Simulation summary

crystal; method; remark; E_b of the adatom relative to the free atom (negative = bound) [eV]
single rhodium adatom on Rh(111) under a 1.5% biaxial compressive strain; DFT (PBEsol); the same calculation in r2SCAN+rVV10 missed its lab check on metal adatoms; -4.950
one Cu ad-atom on Cu(111) covered by 1.0 ML of pseudomorphic Ir; r2SCAN+rVV10; "this method missed its lab check on metal adatoms; probably depends on the cell's size; the added element's arrangement is assumed"; -3.881
Au monomer on Ta(110); RPBE; the same calculation in r2SCAN+rVV10 missed its lab check on metal adatoms; -3.698
single Mo adatom on Mo(110) with 25% of the surface-layer atoms replaced by Mn; DFT (PBEsol); "the same calculation in r2SCAN+rVV10 missed its lab check on metal adatoms; the added element's arrangement is assumed"; -6.204
a single Cu adatom on Ru(0001) with Pd in a quarter of its top layer; RPBE; "the same calculation in r2SCAN+rVV10 missed its lab check on metal adatoms; the added element's arrangement is assumed"; -2.742
N monomer on Co(0001); RPBE; not checked against measurements; -5.116
one W ad-atom on W(110) covered by 1.0 ML of pseudomorphic Au; r2SCAN+rVV10; "this method missed its lab check on metal adatoms; a lower site may have been missed; the adatom is metastable, as it's lower once it enters or rearranges the surface; functionals disagree on its spin; the added element's arrangement is assumed"; -3.494